Calculated properties

[PET-OMAD-S+D3(BJ) (machine-learned potential)] BaMgSnSe₄ (space group P4/nbm, #125): bulk modulus = 26 GPa
[PET-OMat-S (machine-learned potential)] CsRb2MgCl5 (space group Immm): bulk modulus = 17 GPa
[DFT (r2SCAN)] SrAl₂O₄ (space group C2, #5) (remark: without LO-TO splitting): top optical phonon = 924 cm-1
[DFT-LDA] GeTiO₄ (space group Cc, #9), (100) plane strained biaxially by -1%: calculated smallest direct gap = 4.242 eV
[DFT (r2SCAN)] BeHg4Se5 (space group I-4), -2% biaxial strain in the (001) plane: strain normal to the (001) plane = 2.640 %
[LAK] Ti₄ZnInN₂ (space group P6̄m2, #187), uniaxial strain ∥ [11̄00]: -1%: density of states within about 0.2 eV of the Fermi level = 0.450 states/eV per atom
[DFT (PBEsol)] Zr₃NiIn₂ (space group P3̄m1, #164): density = 7.867 g/cm³, mean distance to the nearest neighbour = 2.906 Å, lattice constant a = 4.775 Å, lattice constant c = 6.007 Å, mean distance from the Ni site to its 14 nearest neighbours = 3.127 Å
[r2SCAN+SOC] Sr2Cu (space group I4/mmm), on the lattice of Sr2Au: calculated band gap = 0.00 eV